We ran DFT (PBEsol) on the band of the Si-O stretch of OH bonded to Si (mixed with the bend of OH bonded to Si; motion of the slab's own bonds; the lower in wavenumber of 2 such; one mode per cell) at the reacting site before the step O-MoOCl3* + H2S → O-MoOCl2(SH)* + HCl (earlier: MoOCl4 binds at O-H and loses Cl as HCl) on α-cristobalite SiO2(101) surface with 4.9 single silanol groups per nm² (1.6 nm² cell) (remark: such values missed their lab check in r2SCAN+rVV10; less sure, as it couples to atoms that were held) and found that its harmonic wavenumber is 843 cm-1.

We ran DFT (PBEsol) on the band of the bend of NH bonded to two Si (mixed with the antisymmetric Si-N stretch of NH bonded to two Si; the 2nd highest in wavenumber of 3 such; one mode per cell) at the reacting site after the step N-H* + HfBr4 → N-HfBr3* + HBr on β-Si3N4(0001) with 6.0 NH2 and 6.0 NH per nm² (1.5 nm² cell) (remark: such values missed their lab check in r2SCAN+rVV10; the product may have lower forms) and found that its harmonic wavenumber is 1106 cm-1.

We ran r2SCAN+rVV10 on the band of the Ge-Cl stretch of Cl bonded to Ge (one mode per cell) at the reacting site after the step SiH2Cl2(g) → SiH2Cl* + Cl* (at two bonded surface atoms (bare Ge and bare Ge)) on otherwise H-covered Si(110) (1.3 nm² cell) (remark: the product may have lower forms; less sure, as it couples to atoms that were held) and found that its harmonic wavenumber is 367 cm-1 and its harmonic wavenumber with D in place of H is 362 cm-1.